Task: estimate the r2SCAN result for Y5Si3H (P63/mcm).
Answer: E_f -0.80 eV per atom

Q: What does r2SCAN shifted to the HSE06 gap give for Na2Ca2F7 (P-4m2)?
A: The refractive index for 589 nm light polarised normal to the c axis is 1.40 and the refractive index n in the crystallographic c direction at λ = 589 nm is 6.26.

Q: What does r2SCAN+rVV10 give for rubidium tetrathiophosphate (Rb3PS4) (Pnma)?
A: The calculated band gap is 3.37 eV.

Task: estimate the r2SCAN+rVV10 result for Rb2BiInTe4 (I-42m).
Answer: mean atomic volume 37.2 Å³/atom